DFT results

compound, space group, system, method, remark, result
alpha-Al2O3, -, "nearest-neighbor Y(Al)–Zn(Al) pair, charge +2, spin 3/2, about C1 symmetry, nucleus: O with 3 Al at 1.91 to 2.13 Å, with the most spin", HSE06, the ground state is unsure, isotropic hyperfine parameter a for ¹⁷O -16.7 MHz; ¹⁷O dipolar hyperfine coupling T (A∥ = a_iso + 2T) -38.0 MHz; ¹⁷O quadrupolar coupling constant CQ -12.0 MHz; EFG asymmetry (Vxx − Vyy)/Vzz 0.29; spin density integrated over the atom's Voronoi cell 0.730 electrons; PAW-sphere s spin population of the atom 0.012 electrons
HfSiO4, I41/amd, "Ni on Hf's site, charge -1, spin 3/2, about Cs symmetry, nucleus: O with 1 Si at 1.63 Å, 1 Ni at 2.10 Å and 1 Hf at 2.21 Å, 2.1 Å from the atom with the most spin, mean of 2 alike", PBEsol on HSE06 geometries, -, isotropic hyperfine parameter a for ¹⁷O -28.5 MHz; ¹⁷O dipolar hyperfine coupling T (A∥ = a_iso + 2T) -5.95 MHz; spin density integrated over the atom's Voronoi cell 0.108 electrons
m-ZrO2, -, "nearest-neighbor Ge(Zr)–Ge(Zr) pair, charge +1, spin 1/2, about Ci symmetry, nucleus: O with 1 Ge at 1.85 Å and 2 Zr at 2.26 to 2.73 Å, with the most spin, mean of 2 alike", HSE06, -, isotropic hyperfine parameter a for ¹⁷O -92.7 MHz; ¹⁷O dipolar hyperfine coupling T (A∥ = a_iso + 2T) -78.5 MHz; ¹⁷O quadrupolar coupling constant CQ 7.36 MHz; EFG asymmetry (Vxx − Vyy)/Vzz 0.41; spin density integrated over the atom's Voronoi cell 0.487 electrons; PAW-sphere s spin population of the atom 0.014 electrons
hexagonal GeO2, -, "nearest-neighbor N(O)–Y(Ge) pair, charge 0, spin 1, about C1 symmetry, nucleus: O with 1 Ge at 1.70 Å and 1 Y at 2.08 Å, 2.91 Å from the atom with the most spin", DD-PBE0 on HSE06 geometries, -, isotropic hyperfine parameter a for ¹⁷O -4.05 MHz; ¹⁷O dipolar hyperfine coupling T (A∥ = a_iso + 2T) -1.73 MHz; ¹⁷O quadrupolar coupling constant CQ -6.10 MHz; spin density integrated over the atom's Voronoi cell 0.018 electrons
monoclinic HfO2, P21/c, "nearest-neighbor Al(Hf)–W(Hf) pair, charge -2, spin 3/2, about C1 symmetry, nucleus: O with 3 Hf at 2.14 to 2.27 Å and 1 W at 2.20 Å, 2.2 Å from the atom with the most spin", r2SCAN on HSE06 geometries, in a test radical the isotropic part was over 25% off the all-electron value, isotropic hyperfine parameter a for ¹⁷O -5.41 MHz; ¹⁷O dipolar hyperfine coupling T (A∥ = a_iso + 2T) 1.56 MHz
MgO, -, "nearest-neighbor Li(Mg)–V(O) pair, charge 0, spin 1/2, about C4v symmetry, nucleus: O with 6 Mg at 2.09 to 2.13 Å, 3.67 Å from the atom with the most spin, mean of 4 alike", r2SCAN on HSE06 geometries, in a test radical the isotropic part was over 25% off the all-electron value, isotropic hyperfine parameter a for ¹⁷O -16.0 MHz; ¹⁷O dipolar hyperfine coupling T (A∥ = a_iso + 2T) -3.16 MHz
ordered Hf0.5Zr0.5O2, Pc, "nearest-neighbor Ga(Hf)–Ta(Hf) pair, polar orthorhombic phase, Hf and Zr in alternate (001) planes, charge +1, spin 1/2, about C1 symmetry, nucleus: O with 1 Hf at 2.03 Å, 1 Ga at 2.04 Å and 1 Zr at 2.16 Å, 2.53 Å from the atom with the most spin", HSE06, "a lower, rearranged state exists", isotropic hyperfine parameter a for ¹⁷O -17.7 MHz; ¹⁷O dipolar hyperfine coupling T (A∥ = a_iso + 2T) -16.6 MHz; ¹⁷O quadrupolar coupling constant CQ -2.13 MHz; EFG asymmetry (Vxx − Vyy)/Vzz 0.29; spin density integrated over the atom's Voronoi cell 0.096 electrons; PAW-sphere s spin population of the atom 0.003 electrons
rutile TiO2, P42/mnm, "Pd on Ti's site, charge -1, spin 1/2, about D2h symmetry, nucleus: O with 2 Ti at 1.86 to 1.87 Å and 1 Pd at 2.11 Å, 2.11 Å from the atom with the most spin, mean of 2 alike", HSE06, -, isotropic hyperfine parameter a for ¹⁷O -94.7 MHz; ¹⁷O dipolar hyperfine coupling T (A∥ = a_iso + 2T) -10.0 MHz; ¹⁷O quadrupolar coupling constant CQ -3.21 MHz; EFG asymmetry (Vxx − Vyy)/Vzz 0.37; spin density integrated over the atom's Voronoi cell 0.075 electrons; PAW-sphere s spin population of the atom 0.011 electrons
β-Ga2O3, -, "nearest-neighbor Fe(Ga)–Ge(Ga) pair, charge +1, spin 5/2, on the Ga site with 4 O at a mean 1.84 Å and the Ga site with 6 O at a mean 2.00 Å, about C1 symmetry, nucleus: O with 2 Ga at 1.84 to 1.95 Å and 1 Fe at 1.93 Å, 1.93 Å from the atom with the most spin", r2SCAN on HSE06 geometries, in a test radical the isotropic part was over 25% off the all-electron value, isotropic hyperfine parameter a for ¹⁷O -16.4 MHz; ¹⁷O dipolar hyperfine coupling T (A∥ = a_iso + 2T) -2.71 MHz
antiferrodistortive SrTiO3, -, "Re(Ti) center, charge +1, spin 1, about C1 symmetry, nucleus: O with 1 Re at 1.94 Å, 1 Ti at 2.02 Å and 2 Sr at 2.69 to 2.79 Å, 1.94 Å from the atom with the most spin", r2SCAN on HSE06 geometries, some of the distortion may be the host's own; in a test radical the isotropic part was over 25% off the all-electron value, isotropic hyperfine parameter a for ¹⁷O -3.09 MHz; ¹⁷O dipolar hyperfine coupling T (A∥ = a_iso + 2T) -4.88 MHz
C-type Y2O3, -, "nearest-neighbor Ge(Y)–N(O) pair, charge +1, spin 1/2, on the Y site with 6 O at a mean 2.28 Å, about C1 symmetry, nucleus: O with 4 Y at 2.19 to 2.31 Å, 4.69 Å from the atom with the most spin", r2SCAN on HSE06 geometries, in a test radical the isotropic part was over 25% off the all-electron value, isotropic hyperfine parameter a for ¹⁷O -3.52 MHz; ¹⁷O dipolar hyperfine coupling T (A∥ = a_iso + 2T) -1.52 MHz
alpha-quartz SiO2, P3221, "nearest-neighbor Mg(Si)–K(i) pair, charge 0, spin 1/2, about C1 symmetry, nucleus: O with 2 Si at 1.62 Å, 2.54 Å from the atom with the most spin", HSE06, "HSE06, which gave the structure, may spread the hole too far", isotropic hyperfine parameter a for ¹⁷O -7.27 MHz; ¹⁷O dipolar hyperfine coupling T (A∥ = a_iso + 2T) -7.50 MHz; ¹⁷O quadrupolar coupling constant CQ -5.07 MHz; EFG asymmetry (Vxx − Vyy)/Vzz 0.13; spin density integrated over the atom's Voronoi cell 0.039 electrons; PAW-sphere s spin population of the atom 0.001 electrons
ZrSiO4, I41/amd, "nearest-neighbor Al(Si)–V(O) pair, charge 0, spin 1/2, about Cs symmetry, nucleus: O with 1 Al at 1.72 Å and 2 Zr at 2.05 to 2.22 Å, 1.72 Å from the atom with the most spin, mean of 2 alike", r2SCAN on HSE06 geometries, in a test radical the isotropic part was over 25% off the all-electron value, isotropic hyperfine parameter a for ¹⁷O -14.8 MHz; ¹⁷O dipolar hyperfine coupling T (A∥ = a_iso + 2T) -3.70 MHz
rutile SnO2, P42/mnm, "Ag on Sn's site, charge -1, spin 1, about D2h symmetry, nucleus: O with 2 Sn at 2.02 Å and 1 Ag at 2.14 Å, 2.14 Å from the atom with the most spin, mean of 4 alike", HSE06, -, isotropic hyperfine parameter a for ¹⁷O -37.9 MHz; ¹⁷O dipolar hyperfine coupling T (A∥ = a_iso + 2T) -15.0 MHz; ¹⁷O quadrupolar coupling constant CQ 7.51 MHz; EFG asymmetry (Vxx − Vyy)/Vzz 0.16; spin density integrated over the atom's Voronoi cell 0.176 electrons; PAW-sphere s spin population of the atom 0.010 electrons
hexagonal La2O3, P-3m1, "nearest-neighbor N(O)–N(O) pair, charge +3, spin 1/2, on the O site with 4 La at a mean 2.39 Å and the O site with 4 La at a mean 2.39 Å, about Ci symmetry, nucleus: O with 6 La at 2.35 to 2.87 Å, 4.58 Å from the atom with the most spin, mean of 2 alike", DD-PBE0 on HSE06 geometries, -, isotropic hyperfine parameter a for ¹⁷O -0.84 MHz; ¹⁷O dipolar hyperfine coupling T (A∥ = a_iso + 2T) -0.75 MHz; ¹⁷O quadrupolar coupling constant CQ 1.30 MHz; spin density integrated over the atom's Voronoi cell 0.003 electrons
ZnO, -, "nearest-neighbor Cu(Zn)–N(O) pair, charge -1, spin 1/2, about C3v symmetry, nucleus: O with 3 Zn at 1.95 Å and 1 Cu at 2.04 Å, 2.04 Å from the atom with the most spin, mean of 3 alike", PBEsol on HSE06 geometries, -, isotropic hyperfine parameter a for ¹⁷O -8.79 MHz; ¹⁷O dipolar hyperfine coupling T (A∥ = a_iso + 2T) -6.31 MHz; ¹⁷O quadrupolar coupling constant CQ 0.76 MHz; spin density integrated over the atom's Voronoi cell 0.038 electrons
AlN, -, "nearest-neighbor O(N)–Ti(Al) pair, charge 0, spin 1, about Cs symmetry, nucleus: O with 3 Al at 1.86 to 1.89 Å and 1 Ti at 2.16 Å, part of the defect, 2.16 Å from the atom with the most spin", r2SCAN on HSE06 geometries, in a test radical the isotropic part was over 25% off the all-electron value, isotropic hyperfine parameter a for ¹⁷O -2.92 MHz; ¹⁷O dipolar hyperfine coupling T (A∥ = a_iso + 2T) 1.72 MHz